trigonal Ta2N (P-31m, #162), V_Ta–Ar complex; RPBE on rescaled r²SCAN geometries (remark: not checked against measurements; the lowest interstitial has a host atom off its site, which may take a high barrier to reach; in the undisturbed crystal it would dissolve less, bind to vacancies more strongly and perhaps move faster); log10 of the vacancies per host atom needed to trap half of the Ar (100 °C): -84.5; log10 of the vacancies per host atom needed to trap half of the Ar (400 °C): -47.0; log10 of the vacancies per host atom needed to trap half of the Ar (800 °C): -29.6